Simulation summary

Within r2SCAN+rVV10, Cd4 I10 Pb3 Te2 (space group #164) is found to have a Pb s-orbital contribution to the top of the valence band of 22 %.